Computed values

| compound | space group | theory | remark | result |
|---|---|---|---|---|
| bismuth manganese oxide (Bi3Mn2O7) | Cm | r²SCAN+U | - | theoretical minimum direct energy gap 0.89 eV; theoretical Eg^SOC 0.69 eV |
| K3 O3 Se1 V1 | R3c | HSE06 | - | theoretical minimum direct energy gap 4.25 eV; theoretical Eg^SOC 4.16 eV |
| Ag3 As2 Mg1 O8 | P1 | r²SCAN | - | theoretical minimum direct energy gap 0.35 eV |
| cesium potassium strontium iodide (CsKSrI4) | I4mm | HSE06 | - | theoretical minimum direct energy gap 4.61 eV; theoretical Eg^SOC 4.30 eV; theoretical minimum vertical band gap in the presence of SOC 4.30 eV |
| lithium calcium scandium selenide (LiCa2ScSe4) | P2/m | HSE06 | - | theoretical minimum direct energy gap 1.81 eV; theoretical Eg^SOC 1.67 eV; theoretical minimum vertical band gap in the presence of SOC 1.67 eV |
| praseodymium copper oxide (Pr2CuO4) | Cmce | r²SCAN | 4f levels left out | theoretical minimum direct energy gap 1.00 eV |
| At5 Ce4 Ru1 | C2/m | r²SCAN+rVV10 | - | theoretical minimum direct energy gap 0.29 eV |
| thallium titanium vanadium oxide (TlTiVO6) | P4_2nm | HSE06 | - | theoretical minimum direct energy gap 1.92 eV; theoretical Eg^SOC 1.93 eV; theoretical minimum vertical band gap in the presence of SOC 1.93 eV |
| cesium potassium gold oxide (CsK2AuO) | P4/mmm | r²SCAN+rVV10 | - | theoretical minimum direct energy gap 0.33 eV; theoretical Eg^SOC 0.00 eV |
| cesium potassium uranium fluoride (CsK2UF6) | R3 | HSE06 | - | theoretical minimum direct energy gap 1.70 eV |
| rubidium potassium magnesium hydride (RbK2Mg3H9) | R-3m | HSE06 | - | theoretical minimum direct energy gap 4.50 eV; theoretical Eg^SOC 3.88 eV |
| rubidium lithium neptunium telluride (RbLiNpTe3) | Cmcm | HSE06 | - | theoretical minimum direct energy gap 1.47 eV |